Formula & Space group & Case & Theory & Remark & Result \\
\hline
cubic BP & - & -2% uniaxial strain along [111] & MACE-MPA-0 (machine-learned potential) & - & strain energy per atom 4.993 meV atom⁻¹; uniaxial tensile stress (negative in compression) -6.914 GPa \\
CuAu-ordered GaAlAs2 & P-4m2 & +0.8% uniaxial strain along [001] & GFN1-xTB (tight binding) & - & strain energy per atom 0.232 meV atom⁻¹; uniaxial tensile stress (negative in compression) 0.415 GPa \\
fcc Al & - & -2% uniaxial strain along [001] & PET-OMAD-S (machine-learned potential) & - & strain energy per atom 1.742 meV atom⁻¹; uniaxial tensile stress (negative in compression) -1.706 GPa \\
Ti$_2$CS MAX phase & - & +1% biaxial strain in the (0001) plane & PET-OMat-S (machine-learned potential) & - & strain energy per atom 2.750 meV atom⁻¹; average in-plane stress (tensile positive) 3.430 GPa \\
antifluorite Mg$_2$Si & - & +3% uniaxial strain along [111], other dimensions held & RPBE & - & strain energy per atom 6.318 meV atom⁻¹; uniaxial tensile stress (negative in compression) 2.960 GPa \\
löllingite (FeAs$_2$) & - & +3% uniaxial strain along [100], other dimensions held & DFT-r2SCAN & - & strain energy per atom 13.46 meV atom⁻¹; uniaxial tensile stress (negative in compression) 9.412 GPa \\
C & Fd-3m & +1.6% uniaxial strain along [001] & DFT-r2SCAN & - & strain energy per atom 4.545 meV atom⁻¹; uniaxial tensile stress (negative in compression) 17.18 GPa \\
delafossite AgInO$_2$ & R$\bar{3}$m, no. 166 & +0.5% biaxial strain in the (0001) plane & CHGNet 0.3.0 (machine-learned potential) & - & strain energy per atom 0.380 meV atom⁻¹; average in-plane stress (tensile positive) 0.779 GPa \\
Li$_2$O & Fm$\bar{3}$m, no. 225 & -1% biaxial strain in the (001) plane & DFT (LDA) & - & strain energy per atom 1.435 meV atom⁻¹; average in-plane stress (tensile positive) -2.566 GPa \\
LaAlGe & I4$_1$md, no. 109 & +1.2% biaxial strain in the (001) plane & revPBE+D3(BJ) & - & strain energy per atom 3.010 meV atom⁻¹; average in-plane stress (tensile positive) 1.638 GPa \\
MgZnO$_2$ & R$\bar{3}$m, no. 166 & -1.5% biaxial strain in the (11-20) plane & rigid-ion Morse (force field) & - & strain energy per atom 4.870 meV atom⁻¹; average in-plane stress (tensile positive) -5.728 GPa \\
2H-SiC & P63mc & +1.6% biaxial strain in the (0001) plane & DFT-PBEsol & - & strain energy per atom 9.533 meV atom⁻¹; average in-plane stress (tensile positive) 9.013 GPa \\
body-centered tetragonal In & - & +2% uniaxial strain along [100] & DFT-PBEsol & doubtful & strain energy per atom -0.421 meV atom⁻¹ \\
cubic CaF$_2$ & - & -1% biaxial strain in the (001) plane & PET-OMat-S (machine-learned potential) & - & strain energy per atom 1.554 meV atom⁻¹; average in-plane stress (tensile positive) -1.800 GPa \\
3C-GaP & - & +1% biaxial strain in the (001) plane & PET-OMAD-S+D3(BJ) (machine-learned potential) & - & strain energy per atom 1.387 meV atom⁻¹; average in-plane stress (tensile positive) 1.159 GPa \\
fcc Li & - & +1.2% biaxial strain in the (110) plane & MEAM (force field) & - & strain energy per atom 0.498 meV atom⁻¹; average in-plane stress (tensile positive) 0.310 GPa \\
Sc$_2$AlN$_3$ & I4/mmm, no. 139 & +4.5% uniaxial strain along [001], other dimensions held & PET-OMAD-S (machine-learned potential) & - & strain energy per atom 20.89 meV atom⁻¹; uniaxial tensile stress (negative in compression) 13.17 GPa \\
fluorite-type PtSn$_2$ & - & +3% uniaxial strain along [111] & MACE-MPA-0 (machine-learned potential) & - & strain energy per atom 3.676 meV atom⁻¹; uniaxial tensile stress (negative in compression) 1.739 GPa \\
Mg$_3$ZnO$_4$ & Pm$\bar{3}$m, no. 221 & -2% biaxial strain in the (001) plane & PET-MAD-S 1.6 (machine-learned potential) & - & strain energy per atom 8.056 meV atom⁻¹; average in-plane stress (tensile positive) -7.246 GPa \\
InGaP$_2$ & P3m1, no. 156 & +1.2% uniaxial strain along [0001] & PW91 & - & strain energy per atom 1.322 meV atom⁻¹; uniaxial tensile stress (negative in compression) 1.586 GPa \\
sphalerite-type CdTe & - & +0.5% biaxial strain in the (001) plane & bond-order (force field) & - & strain energy per atom 0.253 meV atom⁻¹; average in-plane stress (tensile positive) 0.238 GPa \\
chalcopyrite NaPN$_2$ & - & +4.5% biaxial strain in the (001) plane, other dimensions held & PET-OMAD-S (machine-learned potential) & - & strain energy per atom 40.41 meV atom⁻¹; average in-plane stress (tensile positive) 12.04 GPa \\
Zr$_2$Ni & I4/mcm, no. 140 & +2.4% uniaxial strain along [100] & EAM (force field) & - & strain energy per atom 1.232 meV atom⁻¹; uniaxial tensile stress (negative in compression) 0.963 GPa \\
zinc blende AlP & - & -1% biaxial strain in the (001) plane & PET-OMat-S (machine-learned potential) & - & strain energy per atom 1.740 meV atom⁻¹; average in-plane stress (tensile positive) -1.325 GPa \\